DFT results

Within B3LYP, Cs$_4$RbCuSb$_2$ (R$\bar{3}$m) (+2% [1$\bar{1}$00] uniaxial strain, lateral dimensions fixed) is found to have a theoretical lowest direct band-gap energy E$_{dir}$ of 1.809 eV.
Within PBEsol+DMFT, Hf$_4$Cr$_2$IrRh (P4/mmm) is found to have a maximum PM-phase persistent d-shell moment of 0.757 μB, a max. instantaneous d moment of 2.085 μB and a mass enhancement m*/m of 1.505.